DFT results

Calculations on SnO (tin monoxide) [Cmc2₁, #36] with DFT-LDA (remark: doubtful: it relaxed to a cell whose proportions differ from the given one's by over 8%) yield a conduction-band effective mass of 0.28 m_0.

Calculations on SnInLiO₄ [Pmc2₁, #26] with DFT (PBEsol) yield a conduction-band effective mass of 0.24 m_0.